formula; space group; case; theory; remark; result
CsAgMgTe₂; I4̄m2, No. 119; +1.5% uniaxial strain along [100]; PET-OMat-S (machine-learned potential); -; "energy difference ΔE with respect to the unstrained lattice 0.921 meV/atom; σ (uniaxial, tension positive) 0.574 GPa"
Nb₆Cu₃Ag; Amm2, No. 38; -0.75% biaxial strain in the (010) plane; PET-OMat-S (machine-learned potential); -; "energy difference ΔE with respect to the unstrained lattice 1.540 meV/atom; direction-averaged in-plane stress σip (positive for tension) -1.998 GPa"
TaNbCo2Si2; P-4m2; -0.75% biaxial strain in the (001) plane; r2SCAN meta-GGA; -; "energy difference ΔE with respect to the unstrained lattice 2.156 meV/atom; direction-averaged in-plane stress σip (positive for tension) -3.183 GPa"
GeSi5; I-4m2; -1.6% uniaxial strain along [001]; GFN1-xTB (tight binding); -; "energy difference ΔE with respect to the unstrained lattice 1.491 meV/atom; σ (uniaxial, tension positive) -1.319 GPa"
B3 zinc oxide; -; -1.6% uniaxial strain along [110]; r2SCAN+rVV10; -; "energy difference ΔE with respect to the unstrained lattice 1.042 meV/atom; σ (uniaxial, tension positive) -1.690 GPa"
coesite (silica); -; +1.2% biaxial strain in the (100) plane; non-SCC DFTB (tight binding); -; "energy difference ΔE with respect to the unstrained lattice 1.909 meV/atom; direction-averaged in-plane stress σip (positive for tension) 2.422 GPa"
SnSi6C; P-42m; +2.4% biaxial strain in the (001) plane; BLYP; -; "energy difference ΔE with respect to the unstrained lattice 10.27 meV/atom; direction-averaged in-plane stress σip (positive for tension) 3.439 GPa"
Tl₃TeBr; C2/m, No. 12; -3% biaxial strain in the (100) plane; WC; -; "energy difference ΔE with respect to the unstrained lattice 4.845 meV/atom; direction-averaged in-plane stress σip (positive for tension) -0.778 GPa"
zinc-blende gallium antimonide; F4̄3m, No. 216; -1.2% biaxial strain in the (111) plane; DFT (PBEsol); -; "energy difference ΔE with respect to the unstrained lattice 3.717 meV/atom; direction-averaged in-plane stress σip (positive for tension) -1.505 GPa"
MgZn3O4; P-43m; -1.5% uniaxial strain along [001]; WC; -; "energy difference ΔE with respect to the unstrained lattice 0.552 meV/atom; σ (uniaxial, tension positive) -0.803 GPa"
BeZnTe₂; R3m, No. 160; -1.2% biaxial strain in the (0001) plane; DFT (PBEsol); -; "energy difference ΔE with respect to the unstrained lattice 3.068 meV/atom; direction-averaged in-plane stress σip (positive for tension) -1.461 GPa"
3R-tungsten diselenide; -; +0.5% biaxial strain in the (0001) plane; r2SCAN+D3(BJ); -; "energy difference ΔE with respect to the unstrained lattice 0.711 meV/atom; direction-averaged in-plane stress σip (positive for tension) 1.171 GPa"
ordered Rb₀.₅Li₀.₅Br; Immm, No. 71; -1.5% uniaxial strain along [100]; vdW-DF2; -; "energy difference ΔE with respect to the unstrained lattice 0.595 meV/atom; σ (uniaxial, tension positive) -0.360 GPa"
Mo4W5; P-3m1; +4.5% shear strain between [1-100] and [0001]; HISS+SOC; doubtful; energy difference ΔE with respect to the unstrained lattice 18.16 meV/atom
CaSnS2; P4/mmm; -3% biaxial strain in the (001) plane; B3LYP; -; "energy difference ΔE with respect to the unstrained lattice 21.64 meV/atom; direction-averaged in-plane stress σip (positive for tension) -4.745 GPa"
Cd₃Hg₃Se₅Te; P3m1, No. 156; -1.5% biaxial strain in the (10-10) plane, other dimensions held; DFT-LDA; -; "energy difference ΔE with respect to the unstrained lattice 4.985 meV/atom; direction-averaged in-plane stress σip (positive for tension) -1.916 GPa"
stannite Ag₂CdSnSe₄; -; +3% biaxial strain in the (110) plane; r2SCAN meta-GGA; -; "energy difference ΔE with respect to the unstrained lattice 11.43 meV/atom; direction-averaged in-plane stress σip (positive for tension) 2.182 GPa"
MgHg₆Te₇; R3m, No. 160; +1.6% uniaxial strain along [0001]; DFT (PBEsol); -; "energy difference ΔE with respect to the unstrained lattice 1.386 meV/atom; σ (uniaxial, tension positive) 0.819 GPa"
sodium gallate; R3̄m, No. 166; +2% biaxial strain in the (0001) plane; DFT-LDA; -; "energy difference ΔE with respect to the unstrained lattice 9.004 meV/atom; direction-averaged in-plane stress σip (positive for tension) 7.023 GPa"
TiSi₃C₄; Pmm2, No. 25; +1% biaxial strain in the (001) plane, other dimensions held; DFT-LDA; -; "energy difference ΔE with respect to the unstrained lattice 3.207 meV/atom; direction-averaged in-plane stress σip (positive for tension) 4.713 GPa"
hexagonal yttrium disilicide; -; +1.2% uniaxial strain along [1-100]; DFT-LDA; doubtful; energy difference ΔE with respect to the unstrained lattice -1.467 meV/atom
BaSrAl2Ga2O8; P-3; +1% biaxial strain in the (0001) plane, other dimensions held; DFT (PBEsol); -; "energy difference ΔE with respect to the unstrained lattice 2.278 meV/atom; direction-averaged in-plane stress σip (positive for tension) 2.561 GPa"
BeO; P42/mnm; -2% biaxial strain in the (110) plane; r2SCAN+rVV10; -; "energy difference ΔE with respect to the unstrained lattice 10.02 meV/atom; direction-averaged in-plane stress σip (positive for tension) -10.67 GPa"
2H-WS2; P63/mmc; +1% uniaxial strain along [11-20]; rev-vdW-DF2; -; "energy difference ΔE with respect to the unstrained lattice 1.177 meV/atom; σ (uniaxial, tension positive) 2.203 GPa"